Computed values

r²SCAN+rVV10 predicts that an unsupported c-ZrO2(111) film (P-43m, 8 cation layers) (adsorbate-free, no symmetry breaking allowed) (remark: not checked against measurements; keeps its phase only while its symmetry is held) has an average bond length d_avg in cation layer 1 counted from the side where the vacuum level is higher of 2.182 Å, an average bond length d_avg in cation layer 2 counted from the side where the vacuum level is higher of 2.177 Å, an average bond length d_avg in cation layer 3 counted from the side where the vacuum level is higher of 2.179 Å, an average bond length d_avg in cation layer 4 counted from the side where the vacuum level is higher of 2.178 Å, an average bond length d_avg in cation layer 5 counted from the side where the vacuum level is higher of 2.178 Å and an average bond length d_avg in cation layer 6 counted from the side where the vacuum level is higher of 2.180 Å.
r²SCAN+rVV10 predicts that an isolated slab with 8 metal-atom layers built from bulk P42/nmc Hf0.5Zr0.5O2 in the (112) orientation (alternating Hf/Zr planes, NH replacing O at a coverage of 1 per 37 Å² per side, indexed to a 3.6 × 3.6 × 5.2 Å cell) (remark: not checked against measurements; it may have no barrier to the lower form; sensitive to the arrangement of H; only metastable) has an average bond length d_avg in cation layer 1 counted from the side where the vacuum level is higher of 2.140 Å, an average bond length d_avg in cation layer 2 counted from the side where the vacuum level is higher of 2.114 Å, an average bond length d_avg in cation layer 3 counted from the side where the vacuum level is higher of 2.171 Å, an average bond length d_avg in cation layer 4 counted from the side where the vacuum level is higher of 2.129 Å, an average bond length d_avg in cation layer 5 counted from the side where the vacuum level is higher of 2.148 Å and an average bond length d_avg in cation layer 6 counted from the side where the vacuum level is higher of 2.171 Å.
r²SCAN+rVV10 predicts that a free-standing (010) film of 6 cation layers cut from monoclinic (P21/c) HfO2 (at +3% biaxial strain, bare) (remark: not checked against measurements) has an average bond distance in metal layer 1 counting inward from the surface (mean of top and bottom) of 2.105 Å, an average bond distance in metal layer 2 counting inward from the surface (mean of top and bottom) of 2.151 Å and an average bond distance in metal layer 3 counting inward from the surface (mean of top and bottom) of 2.138 Å.
r²SCAN+rVV10 gives an isolated slab of 10 cation layers cleaved from bulk rutile TiO2 (P42/mnm) along the (001) plane (cell: 2×2, cell area: 84 Å², HCl uptake: 4 per face per cell) (remark: not checked against measurements) an average bond distance in metal layer 1 counting inward from the surface (mean of top and bottom) of 1.958 Å, an average bond distance in metal layer 2 counting inward from the surface (mean of top and bottom) of 1.930 Å, an average bond distance in metal layer 3 counting inward from the surface (mean of top and bottom) of 1.939 Å, an average bond distance in metal layer 4 counting inward from the surface (mean of top and bottom) of 1.946 Å and an average bond distance in metal layer 5 counting inward from the surface (mean of top and bottom) of 1.948 Å.
r²SCAN+rVV10 gives the 3-cation-layer α-Al2O3(11-20) slab (corundum, R-3c) in vacuum (clean slab, indexed to a 4.8 × 4.8 × 13.0 Å bulk cell) (remark: not checked against measurements; it may have no barrier to the lower form; only metastable) an average bond distance in metal layer 1 counting inward from the surface (mean of top and bottom) of 1.851 Å and an average bond distance in metal layer 2 counting inward from the surface (mean of top and bottom) of 1.897 Å.
r²SCAN+rVV10 gives a cubic MgO (100) slab model (rock salt, Fm-3m, 8 cation layers, no substrate) (bare surfaces) (remark: not checked against measurements) an average bond distance in metal layer 1 counting inward from the surface (mean of top and bottom) of 2.090 Å, an average bond distance in metal layer 2 counting inward from the surface (mean of top and bottom) of 2.097 Å, an average bond distance in metal layer 3 counting inward from the surface (mean of top and bottom) of 2.092 Å and an average bond distance in metal layer 4 counting inward from the surface (mean of top and bottom) of 2.093 Å.
r²SCAN+rVV10 gives an isolated slab of 5 cation layers cleaved from bulk rutile SnO2 (P42/mnm) along the (101) plane (bare surfaces) (remark: not checked against measurements) an average bond distance in metal layer 1 counting inward from the surface (mean of top and bottom) of 2.041 Å, an average bond distance in metal layer 2 counting inward from the surface (mean of top and bottom) of 2.061 Å and an average bond distance in metal layer 3 counting inward from the surface (mean of top and bottom) of 2.064 Å.
r²SCAN+rVV10 gives a free-standing (100) film of 5 cation layers cut from body-centred tetragonal (P42/mnm) ZnO (clean slab, indexed to a 5.5 × 5.5 × 3.3 Å bulk cell) (remark: not checked against measurements) an average bond distance in metal layer 1 counting inward from the surface (mean of top and bottom) of 1.918 Å, an average bond distance in metal layer 2 counting inward from the surface (mean of top and bottom) of 1.962 Å and an average bond distance in metal layer 3 counting inward from the surface (mean of top and bottom) of 1.965 Å.
r²SCAN+rVV10 gives the 8-cation-layer CeO2(110) slab (fluorite, Fm-3m) in vacuum (bare slab, in-plane cell relaxed, areas from the unrelaxed cell) (remark: not checked against measurements) an average bond distance in metal layer 1 counting inward from the surface (mean of top and bottom) of 2.268 Å, an average bond distance in metal layer 2 counting inward from the surface (mean of top and bottom) of 2.347 Å, an average bond distance in metal layer 3 counting inward from the surface (mean of top and bottom) of 2.343 Å and an average bond distance in metal layer 4 counting inward from the surface (mean of top and bottom) of 2.345 Å.